Simulation summary

Crystal & Space group & Theory & Electronic density of states near the Fermi level (within about 0.4 eV) [states/eV per atom] \\
\hline
InSb & Cmcm & r²SCAN+D4+SOC & 0.374 \\